Simulation summary

When CoNiP2Zr4 [#6] is calculated with DFT-r2SCAN (remark: metallic, and in good metals electrons carry most of the heat), the ratio of bulk to shear moduli (K/G) is 1.73, the longitudinal acoustic velocity is 6.37 km/s, the transverse speed of sound is 3.64 km/s, the mean sound speed is 4.05 km/s, the characteristic Debye temperature Θ is 472 K and the κL,min is 1.2 W/(m·K).